Computed values

rev-vdW-DF2 gives the dissociation of adsorbed SiBr₃CH₃ into adsorbed SiBr₃ and CH₃ on the Si-terminated (112) surface of tetragonal MoSi₂ (remark: not checked against measurements) a ΔE of reaction with adsorbates at infinite separation of -1.17 eV.
PBEsol on r2SCAN geometries gives Mn_Al at the (110) APB in aluminium arsenide (space group F4̄3m, cubic) (translated along the interface relative to the ideal geometry, total charge -1) (remark: not checked against measurements; the reference site may not be converged) an E_seg at the site nearest the fault plane, negative for binding of 0.291 eV and a minimum segregation energy among sites near the fault, negative if attractive of -0.097 eV.
rev-vdW-DF2//r2SCAN+rVV10 gives the removal of one surface atom as Cu(g) on initially bare Cu(110), after adsorbing 5.6 F per nm² (0.72 nm² cell) (remark: not checked against measurements; an upper bound) an energy required for removal at the least strongly held site found, any ligands being taken from the surface of 4.01 eV.
ωB97X-D3(BJ) gives gaseous TiCl(OMe) (name: chloro(methoxo)titanium) a q_Hirshfeld(Ti) of 0.50 e, a q_Hirshfeld(Cl) of -0.29 e, a net Hirshfeld charge on the methoxide ligand of -0.21 e, a Hirshfeld ρs(Ti) of 1.97, a Hirshfeld ρs(Cl) of 0.02 and a Hirshfeld spin population on the methoxy ligand of 0.02.
ωB97M-V//ωB97X-D3(BJ) gives the gas-phase electron-impact dissociative ionization ZnCl + e⁻ → Cl⁺ + Zn + 2e⁻ (remark: not checked against measurements) a thermochemical threshold at 0 K of 15.11 eV.
harmonic transition-state theory on optB88-vdW//rev-vdW-DF2 gives the reaction C5H6* → C5H5* + H* on the Al-terminated Al₃Ti(110) surface (remark: the same calculation in rev-vdW-DF2 missed its lab check on barriers) a log10 of the forward rate constant in s⁻¹ at 200 °C of 7.0, a log10 of the forward rate constant in s⁻¹ at 300 °C of 8.2, a log10 of the forward rate constant in s⁻¹ at 400 °C of 9.1 and a log₁₀ of the surface reaction probability per collision from the gas phase at 300 °C of -1.8.
harmonic transition-state theory on optB88-vdW//rev-vdW-DF2 gives the dissociation of adsorbed PH into adsorbed H and P on Si-terminated CoSi₂(111) (remark: the same calculation in rev-vdW-DF2 missed its lab check on barriers) a log10 of the forward rate constant in s⁻¹ at 200 °C of 7.1, a log10 of the forward rate constant in s⁻¹ at 300 °C of 8.2, a log10 of the forward rate constant in s⁻¹ at 400 °C of 8.9 and a log10(k_rev/s⁻¹) at 300 °C, per site at unit coverages of 7.5.
r2SCAN+rVV10 with HSE06 band edges predicts that a Nᵢ center in In₄AsP₃ (space group P4̄3m, cubic) (ordered phase of the alloy, optimal growth conditions for incorporation, N chemical potential -1.03 eV relative to its elemental reference) (remark: a lower state may be missing; not checked against measurements) has a formation energy E_f of the defect with charge +3 for a Fermi level at the top of the valence band of 3.63 eV, a formation energy E_f of the defect with charge +2 for a Fermi level at the top of the valence band of 3.02 eV, a formation energy E_f of the defect with charge +1 for a Fermi level at the top of the valence band of 2.87 eV, a formation energy E_f of the defect with charge 0 for a Fermi level at the top of the valence band of 3.23 eV, a formation energy E_f of the defect with charge -1 for a Fermi level at the top of the valence band of 4.53 eV and an E_form (EF at midgap) of 3.23 eV.
HSE06 on r2SCAN geometries gives Mg substituting for Si at the Lomer dislocation in elemental silicon (space group Fd3̄m, cubic) (Burgers vector 1/2⟨110⟩, line along ⟨110⟩, glide plane (001), core structure: 5/7 ring, one defect per 15.4 Å of line) (remark: the same calculation in r2SCAN missed its lab check; the crystal between the cell's cores is strongly sheared) a dislocation binding energy for a Fermi level 0.23 eV above the valence band maximum, positive if attractive of 1.76 eV and a dislocation binding energy for a Fermi level 0.93 eV above the valence band maximum, positive if attractive of 2.13 eV.
CCSD(T)//PBE0-D3(BJ) predicts that the gas-phase reaction RuHBr2 → RuBr + HBr (remark: not checked against measurements; the saddle lies below the separated products; the program warned about an electronic state) has a one-step activation enthalpy at 298 K of 138.3 kJ mol⁻¹.
r2SCAN+rVV10 gives Rh adatom on free-standing single-layer hexagonal BN with an SW defect (as adsorbed, bottom-side approach) (remark: the atom heals the defect) a Bader charge on the Rh atom of -0.42 e, a μ_Rh (Hirshfeld) of 0.86 Bohr magnetons, a total magnetic moment of 1 Bohr magnetons and a nearest-neighbour Rh–B distance of 1.95 Å.
r2SCAN + Kubo-Greenwood on PBEsol geometries gives random substitution of molybdenum by silicon in dimolybdenum nitride (space group I4₁/amd, tetragonal) (6.2 defects per 100 lattice sites, i.e. 9% of the Mo sublattice, static lattice, directionally averaged) (remark: not checked against measurements; the perfect host distorts too; even the perfect host changes shape in PBEsol, so it may not keep this structure; a cell changed shape, which a film might not allow) a ρ0 of 112 μΩ·cm and a specific residual resistivity of the defects ρ0/c of 18 μΩ cm per % of sites.